First-principles data

[PBE] (11-20)-oriented ordered Hf0.5Zr0.5N surface [P-6m2], 4.7-Å-thick slab (remark: doubtful: it includes the strain energy of another functional's geometry): E_surf = 2.57 J/m²